α-Al2O3, Rh_Al defect, charge +1, spin 1/2, about C1 symmetry, nucleus: Rh with 6 O at 1.94 to 1.98 Å, part of the defect and with the most spin
functional: PBEsol on HSE06 geometries
remark: transition-metal guests' couplings missed their lab check; the orbital term is left out, and may be large
isotropic ¹⁰³Rh hyperfine coupling a: 24.6 MHz
anisotropic ¹⁰³Rh hyperfine constant b (A∥ = a + 2b): -21.0 MHz

oxidation of the Si-Si bond of cluster-model silicon, SiH3-SiH3, by the HO2⁻ ion in water, 4 more waters included explicitly, 1 mol dm⁻³ etchant, oxidation proceeds stepwise
functional: ωB97M-V/C-PCM//B3LYP-D4
remark: this method missed its lab check
Gibbs free energy of the reactant complex relative to the separated reactants at 25 °C: 20.2 kJ mol⁻¹
Gibbs free energy of the first transition state (Si-O bond formation) relative to the separated reactants at 25 °C: 24.4 kJ mol⁻¹
relative Gibbs energy of the intermediate adduct (25 °C, separated reactants taken as zero): 13.5 kJ mol⁻¹
free energy of the second transition state (Si–O bond forming, Si–Si and O–O bonds breaking, hydrogen transfer) with respect to the isolated reactants at 25 °C: 50.8 kJ mol⁻¹
ΔG(separated reactants → product complex) at 25 °C: -512.4 kJ mol⁻¹

interstitial hydrogen in amorphous SnO2, q = +1, O–H group with O–Sn = 2.16, 2.20, 2.48 Å and H···O = 2.17 Å to the next O
functional: DFT (r2SCAN)
remark: a learned potential made the glass; this method's wavenumbers just missed their lab check
O-H stretching mode frequency (harmonic): 3564 cm-1
O-H bond length: 0.977 angstrom
Bader charge of H: 0.62 e

aqueous-phase conversion of [Mn(C2H7O7P2)(H2O)4]⁺ to [Mn(C2H6O7P2)(H2O)4] with release of H⁺, ligand, in any protonation state: 1-hydroxyethane-1,1-diphosphonate
functional: PBE0-D3(BJ)/SMD//B3LYP-D4 with 12 explicit outer waters
remark: the same calculation in ωB97M-V/SMD missed its lab check; the method's mean absolute error on like measurements is 2.2 log units; a species often fell apart among outer waters
acidity constant pK_a at 25 °C: 0.4

amorphous oxide with a metal composition of In:Ga:Zn = 2:1:3, O atom (bonded to 2 In and 2 Zn; 3.94 Å from the defect) at an O vacancy holding two H (charge +2; as one H on metal and a hydroxyl; the missing O was bonded to 4 In; nearest metals In at 2.2 Å, In at 2.2 Å, In at 2.5 Å, Zn at 3.0 Å and In at 3.1 Å)
functional: HSE06 on r2SCAN geometries
remark: such values missed their lab check; a learned potential made the glass; includes a lasting rearrangement of the glass
oxygen-17 quadrupolar coupling C_Q: 2.11 MHz

4H-SiC (P63mc), Ru on Si's site, 4H polytype, hexagonal (h) Si site, charge +1, 1 unpaired electron, no free-carrier scattering, 1e20 defects/cm³, averaged over directions
functional: HSE06 (partly with r2SCAN force constants) + T-matrix and Boltzmann transport
remark: the same calculation in r2SCAN missed its lab check on dopants that give free carriers; the defect's scattering is probably a little low; leaves out scattering by the defect's spin or reorientation; rough, as its electronic state depends on the k-points; the force constants are rough
phonon heat conductivity at a temperature of 200 K: 269 W/mK
phonon heat conductivity at a temperature of 400 K: 132 W/mK
phonon heat conductivity at a temperature of 600 K: 92.0 W/mK

adsorbate-free Al (111) facet, Cl atom (bonded to Si) of intact adsorbed SiHCl3, coverage 0.91 × 10¹⁴ cm⁻²
functional: r2SCAN on r2SCAN+rVV10 geometries
remark: partly dissociated, with a bond stretched by over 18%; at best metastable, as a reacted form is lower
atoms-in-molecules (AIM) charge on Cl in the ground state: -0.75 e

Ru (P6_3/mmc), cleavage through a sheet of Mn on Ru sites in the (0001) plane, 3.95 Mn atoms/nm² (1 per 4 primitive surface cells), charge-neutral supercell, cleaved between atomic layers 2.13 Å apart
functional: DFT (r2SCAN)
remark: not checked against measurements; r2SCAN probably overstates the clean faces' magnetism
rigid ΔW_sep per Mn atom (doped minus pure crystal): -0.62 eV
critical cleavage stress σc for rigid separation: 36.7 GPa
relative change in peak traction with respect to the pure crystal: -7.5 %

reaction Cu(Cp)* → Cu* + (Cp)* on Al/Cu-terminated θ-CuAl2(101)
functional: harmonic transition-state theory on rev-vdW-DF2
remark: this method missed its lab check on barriers; the saddle has no imaginary mode on a rigid slab; the surface itself rearranges
log10 k_fwd (s⁻¹) at 200 °C: 10.1
log10 k_fwd (s⁻¹) at 300 °C: 10.6
log10 k_fwd (s⁻¹) at 400 °C: 10.9
log10 of the reverse rate constant in s⁻¹ at 300 °C, per site at unit coverages: 11.1

N adatom on single-layer 1T-HfS2
functional: r2SCAN+rVV10
remark: may depend on the cell and k-mesh
nearest-neighbour distance to S at the saddle point for the most facile hop: 1.60 angstrom
hTS of the easiest hop (zero at the clean surface's outermost atom): 1.50 angstrom
Bader charge at the transition state for the most favourable hop: -0.75 e
adatom local spin magnetic moment, magnitude, by Hirshfeld analysis at the saddle of the minimum-barrier hop: 1.20 μB

gaseous COCl2, name: carbonyl chloride
functional: binary-encounter-Bethe (BEB) theory on G0W0 levels//ωB97X-D3(BJ)
remark: not checked against measurements
Maxwellian-averaged ionization rate coefficient at an electron temperature of 2 eV: 9.9e-17 m³/s
Maxwellian-averaged ionization rate coefficient at an electron temperature of 3 eV: 1.1e-15 m³/s
Maxwellian-averaged ionization rate coefficient at an electron temperature of 5 eV: 9.3e-15 m³/s
Maxwellian-averaged ionization rate coefficient at an electron temperature of 10 eV: 5.6e-14 m³/s

lone Pb ad-atom on Cu(110)
functional: transition-state theory on r2SCAN+rVV10
remark: this method missed its lab check on barriers; the prefactor is assumed, and may be tenfold off
adatom-surface atom exchange rate per path at 25 °C: 61000 s⁻¹
adatom-surface atom exchange rate per path at 100 °C: 1.7e+06 s⁻¹
adatom-surface atom exchange rate per path at 250 °C: 8e+07 s⁻¹
adatom-surface atom exchange rate per path at 400 °C: 6.6e+08 s⁻¹

reaction Si(CH3)2* → SiCH3* + CH3* on Al/Cu-terminated η2-CuAl(001) (axes b < c < a)
functional: optB88-vdW//rev-vdW-DF2
remark: not checked against measurements
energy change of the surface reaction, each species adsorbed on its own: -0.32 eV

pristine RuAl(110), ordered monolayer of the phosphonic acid C8H19O3P (R-PO(OH)2 → RPO3* + H2, R = octyl), 3.99 molecules/nm², 1 per cell
functional: rev-vdW-DF2
remark: this kind of calculation missed its lab check; r2SCAN+rVV10's magnetism here may be an artefact; such changes were mostly too negative
change in work function after coating (Δφ): -1.34 eV

gaseous Hf(OMe)4(py)⁺, doublet, cation of: tetramethoxo(pyridine)hafnium
functional: ωB97X-D3(BJ)
largest ∠O–Hf–O: 125 degrees

intermediate state in Si-O bond cleavage by H3PO4(aq) in SiO2 modeled as the cluster Si(OH)3-OSi(OH)3, 4 further explicit waters, etchant at 1 mol/L, associative path; at this point: adduct
functional: ωB97M-V/SMD//B3LYP-D4
Wiberg bond order (WBO) of the silicon–oxygen bond to the leaving group: 0.67
IAO charge on the central Si atom: 1.89 e
leaving-oxygen IAO charge: -1.03 e

amorphous oxide with a metal composition of In:Ga:Zn = 1:1:2, Zn atom (bonded to 4 O; 3.39 Å from the defect) at an O vacancy (charge +2; the missing O was bonded to 1 Ga and 3 Zn; nearest metals Zn at 2.1 Å, Zn at 2.3 Å, Ga at 2.9 Å, Zn at 2.9 Å and Zn at 3.4 Å)
functional: DFT (r2SCAN)
remark: not checked against measurements; a learned potential made the glass; without the cell's charged background, about 0.2 eV higher per unit of positive charge; with the core hole its sign may differ
initial-state Zn 1s core-level binding energy shift relative to the Zn average in the defect-free film: 0.04 eV
Zn 1s binding energy shift in the initial-state approximation, relative to the same atom without the defect: -0.14 eV

reaction ScBr3(g) + 5/2 SiH2Cl2(g) → ScSi(s) + 3/2 SiBr2(g) + 5 HCl(g)
functional: rev-vdW-DF2
remark: this method missed its lab check, putting depositions too far uphill
ZPE-uncorrected reaction energy (electronic energies only): 6.08 eV
Gibbs free energy of reaction at 200 °C and 1 bar partial pressure of each gas: 4.20 eV
Gibbs free energy of reaction at 300 °C and 1 bar partial pressure of each gas: 3.83 eV
Gibbs free energy of reaction at 400 °C and 1 bar partial pressure of each gas: 3.47 eV

single Sn adatom at an A step (with a square microfacet) of Ir(111)
functional: r2SCAN+rVV10
remark: this method missed its lab check on barriers
Ea for hopping on the upper terrace: 0.163 eV
migration barrier along the step bottom, by hopping: 0.614 eV
descent saddle-point energy for the hop mechanism, relative to the upper-edge adsorption site: 0.149 eV
additional step-edge barrier for hopping down, taken as descent saddle energy minus terrace saddle energy: 0.043 eV

wurtzite GaN (P6_3mc), Si_N defect
functional: DFT (r2SCAN)
remark: may be far off, from a poor partition
silicon Bader net charge at a total defect charge of +3: 1.35 e

Au (Fm-3m), free-standing 1.19 nm thick (111) film, 5 atomic layers, with 6.8 O atoms/nm² adsorbed in an ordered layer on the top face
functional: DFT (r2SCAN)
remark: this method missed its lab check on elements' work functions; partly reconstructed from the ideal cut; the adsorbed layer is unstable against desorbing as molecules
mean work function φ (upper and lower surfaces): 5.65 eV

reaction Ti(CH3)2Cp2* → Ti(cyclo[CCHCHCHCH])(CH3)2(Cp)* + H* on Si-terminated C54-TiSi2(111) precovered with 8.8 Cl per nm², supercell area of 1.82 nm²
functional: rev-vdW-DF2
remark: the barrier may be far too high, as the path may not begin at the reactant's lowest pose; the surface itself rearranges; counts from the reactant's rearranged layer; the top may be too high, as its layer is in a higher form than the reactant's; may include a further rebuilding of the surface
carbon-hydrogen distance in the activated complex (bond being broken): 1.59 angstrom
transition-state imaginary-mode wavenumber with immobile slab atoms, sign dropped: 1201 cm-1
net charge on the adsorbate at the saddle point (Bader partitioning): -0.47 e
ΔE_ZPE‡ for the forward reaction: -0.21 eV

reaction Rh(acac)(cod)* → Rh(acac)* + cod* on Rh(211) precovered with 5.6 Al per nm², 1.78 nm² cell, acac: acetylacetonate, cod: 1,5-cyclooctadiene
functional: harmonic transition-state theory on optB88-vdW//rev-vdW-DF2
remark: the same calculation in rev-vdW-DF2 missed its lab check on clean surfaces' barriers; may be too fast, as any rise to the separated fragments isn't counted
log₁₀ of the surface reaction probability per collision from the gas phase at 300 °C: 0.0

amorphous gallium zinc oxide with an atomic Ga:Zn ratio of 2:1, Ga atom (bonded to 4 O; 3.52 Å from the defect) at an O vacancy holding two H (charge 0; as two H on metals; the missing O was bonded to 3 Ga; nearest metals Ga at 1.8 Å, Ga at 2.1 Å, Ga at 2.2 Å, Zn at 3.4 Å and Ga at 3.5 Å)
functional: DFT (r2SCAN)
remark: such values missed their lab check; a learned potential made the glass
⁷¹Ga quadrupolar coupling constant C_Q: 29.5 MHz
quadrupolar asymmetry: 0.38